Na₃Ce₂PaS₆ in C2/m, No. 12 | r2SCAN | DOS at the Fermi level (SOC included): 0.72 per eV per atom
BiMnO4 in Cmcm | r2SCAN+U | nearest-neighbour bond length d(Mn–O): 1.67 angstrom | nearest-neighbour bond length d(Bi–O): 2.30 angstrom
Co₃IrTe₈ in C2/m, No. 12 | r2SCAN+rVV10 | shear modulus G: 25.6 GPa | Young's modulus of elasticity: 66.7 GPa | Poisson's ratio ν: 0.30 | density ρ: 8.36 g/cm3 | bulk modulus (K): 49.0 GPa | universal anisotropy: 1.6
arsenopyrite-type RuAsS | r2SCAN shifted to the HSE06 gap | calculated absorption onset energy minus bandgap: 0.40 eV | photon energy at which the direct absorption coefficient reaches 10 μm⁻¹: 2.05 eV | direct absorption coefficient at 589 nm: 13 per μm | theoretical maximum power conversion efficiency of a 0.5 μm thick solar cell from direct absorption: 18.1 %
KHgSb in P63/mmc | r2SCAN+rVV10 | shear modulus G: 16.7 GPa | Young's modulus of elasticity: 41.2 GPa | Poisson's ratio ν: 0.23 | density ρ: 5.99 g/cm3 | bulk modulus (K): 19.6 GPa | universal anisotropy: 1.7
Sr₆PdPt in R-3, No. 148 | r2SCAN | ε2 at 0.5 eV excluding the intraband (Drude) term: 50 | ε2 at 0.75 eV excluding the intraband (Drude) term: 32 | ε2 at 1 eV excluding the intraband (Drude) term: 26 | ε2 at 1.25 eV excluding the intraband (Drude) term: 21 | ε2 at 1.5 eV excluding the intraband (Drude) term: 15 | ε2 at 2 eV excluding the intraband (Drude) term: 6.2
Sr₂Ag₄ZnAl₃ in P-4m2, No. 115 | r2SCAN | perceptual lightness L*: 88 | redness (a*): -1 | yellowness (b*): 3 | CIELAB chroma C*: 3
Ni₂B in C2/m, No. 12 | r2SCAN | Ni-3d N(EF) per eV per Ni atom: 0.50 | B-2p N(EF) per eV per B atom: 0.18